DFT results

rev-vdW-DF2 run on SSe3Sn2 in No. 166 finished: volume = 26.1 Å³ per atom
rev-vdW-DF2 run on YNiGa in Pnma, (010) surface, 4.2 Å film finished: work function = 3.12 eV